First-principles data

According to TM, Mo4RuAlN2 (space group P-6m2) has a computed band gap of 0.00 eV. According to PBEsol, HfNb₃ (space group Fm3̄m) has a volume per atom of 18.3 Å³ per atom. According to HSE06, CoPd₃ (space group P4/mmm) ((001) in-plane biaxial strain of +2%) has a N(E) within ~0.2 eV of EF of 0.421 states/eV per atom, a spin polarization near EF of -52.68 %, a maximum site-projected spin moment of 2.488 μB and a ⟨σ∥⟩ (tension positive) of 1.014 GPa. In experiments on unstrained CoPd3 (phase not stated), the ordered moment is 2 μB (for Co, neutron diffraction). At the SOGGA level, CsCdBiBr₆ (space group P312) shows a lowest optical phonon frequency at Γ (imaginary shown as negative) of 21.76 cm^-1, an average high-frequency dielectric constant of 3.496, a mean long-wavelength refractive index of 1.870 and an optical anisotropy Δn (ne − no) of -0.214.